When CaPd3 (space group Pm-3m) is calculated with PBEsol, the magnetization M is 0.0 Bohr magnetons per atom.
We ran r2SCAN on Ca2NiAs (space group Amm2) and found that its formation energy from the elements is -0.7 eV atom⁻¹.